DFT results

the study of doping limits (r2SCAN+rVV10, against HSE06's band edges) gives TlIn5Se7 (P21/m, no. 11) an n-type pinning energy below the CBM of -0.19 eV and a p-type dopability limit above the valence band edge of -0.04 eV. the study of doping limits (r2SCAN, against HSE06's band edges) gives wurtsalt ZnZrN2 an n-type pinning energy below the CBM of 1.006 eV and a p-type dopability limit above the valence band edge of 1.18 eV. the study of doping limits (r2SCAN, against HSE06's band edges) gives Na3VO3S (R3c, no. 161) an n-type pinning energy below the CBM of 0.384 eV and a p-type dopability limit above the valence band edge of 1.03 eV. the study of doping limits (r2SCAN, against HSE06's band edges) predicts that Cu6Zn3Sn3Se4S8 (Cm, no. 8) has an n-type pinning energy below the CBM of 0.38 eV, a p-type dopability limit above the valence band edge of 0.06 eV and a larger of the doping-limit offsets E_C − E_lim(n) and E_lim(p) − E_V of 0.38 eV. the study of doping limits (r2SCAN, against HSE06's band edges) predicts that Ag2Al2TeS3 (C2, no. 5) has an n-type pinning energy below the CBM of 0.96 eV, a p-type dopability limit above the valence band edge of 0.29 eV and a larger of the doping-limit offsets E_C − E_lim(n) and E_lim(p) − E_V of 0.96 eV. the study of doping limits (r2SCAN, against HSE06's band edges) predicts that Rb2Ti2O5 (C2/m) has an n-type pinning energy below the CBM of -0.07 eV and a p-type dopability limit above the valence band edge of 1.08 eV. the study of doping limits (r2SCAN+rVV10, against HSE06's band edges) gives Cd5SeS4 (R3m, no. 160) an n-type pinning energy below the CBM of -0.73 eV, a p-type dopability limit above the valence band edge of -0.21 eV and a min(n-type doping limit below CBM, p-type doping limit above VBM) of -0.73 eV. the study of doping limits (r2SCAN, against HSE06's band edges) gives CdZn3Se4 (P-43m, no. 215) an n-type pinning energy below the CBM of -0.37 eV, a p-type dopability limit above the valence band edge of -0.34 eV and a min(n-type doping limit below CBM, p-type doping limit above VBM) of -0.37 eV. the study of doping limits (r2SCAN+rVV10, against HSE06's band edges) predicts that ZnBe2S3 (Fdd2) has an n-type pinning energy below the CBM of 0.66 eV and a p-type dopability limit above the valence band edge of -0.32 eV. the study of doping limits (r2SCAN, against HSE06's band edges) predicts that MgCd2O3 (Cmc21, no. 36) has an n-type pinning energy below the CBM of -1.91 eV and a p-type dopability limit above the valence band edge of 0.50 eV. the study of doping limits (r2SCAN+rVV10, against HSE06's band edges) gives PbBi2Se4 (R-3m, no. 166) an n-type pinning energy below the CBM of 0.02 eV and a p-type dopability limit above the valence band edge of 0.25 eV. the study of doping limits (r2SCAN+rVV10, against HSE06's band edges) gives tetragonal lithium indate an n-type pinning energy below the CBM of -0.01 eV and a p-type dopability limit above the valence band edge of 1.26 eV. the study of doping limits (r2SCAN+rVV10, against HSE06's band edges) predicts that Rb2PdP2 (Cmcm, no. 63) has an n-type pinning energy below the CBM of -0.449 eV and a p-type dopability limit above the valence band edge of -0.62 eV. the study of doping limits (r2SCAN, against HSE06's band edges) predicts that Nd3Si6N11 (P4bm, no. 100) has an n-type pinning energy below the CBM of 0.49 eV and a p-type dopability limit above the valence band edge of 0.89 eV. the study of doping limits (r2SCAN+rVV10, against HSE06's band edges) gives TbBiO2Cl2 (P4mm) an n-type pinning energy below the CBM of 0.37 eV and a p-type dopability limit above the valence band edge of 0.66 eV. the study of doping limits (r2SCAN, against HSE06's band edges) gives Cs3Ca2I2Cl5 (I4/mmm, no. 139) an n-type pinning energy below the CBM of 0.24 eV and a p-type dopability limit above the valence band edge of 0.37 eV.